Calculated properties

| Compound | Symmetry | Theory | Remark | ΔH_mix relative to Al2SnI6 (R3) and Al2SnBr6 (R3) [meV atom⁻¹] |
|---|---|---|---|---|
| Al2SnI2Br4 | P1 | PBEsol+D3(BJ) | doubtful: it includes the strain energy of another functional's geometry | 5.728 |